CuScHfS4 (Imma)
functional: r2SCAN shifted to the HSE06 gap
refractive index at 589 nm for light polarized along a: 3.29
refractive index for 589 nm light polarised parallel to the b-axis: 3.27
refractive index at 589 nm for light polarized along c: 3.26

triclinic V2RhAg2S6 (P-1)
functional: DFT-r2SCAN
formation energy from the elements: -0.74 eV atom⁻¹

cubic Sn4Ru4Sr3 (I-43m)
functional: DFT-r2SCAN
incompressibility: 90 GPa

orthorhombic CoFeB (Pnma)
functional: DFT-r2SCAN
magnetization: 1.52 T
spin polarisation at the Fermi level: -36 %